Mg2SSe2Zn (No. 36) by MACE-MPA-0 (machine-learned potential) -> atomic volume 24.7 Å³/atom
NbTa4W (No. 123) by PBEsol -> lowest optical phonon frequency at Γ (imaginary shown as negative) 49.18 cm⁻¹, ρ_ph(300 K) in the ab plane 11.60 μΩ cm, phonon resistivity ρ_ph parallel to c at T = 300 K 20.72 μΩ cm, dimensionless electron–phonon coupling λ_el-ph 0.710, average distance an electron travels between collisions at 300 K 4.645 nm
C3NbTi5 (No. 157) by PET-OMAD-S (machine-learned potential) -> formation energy from the elements -0.69 eV per atom
Nb3Cu (Pm-3n) by PBEsol -> atomic volume 16.2 Å³/atom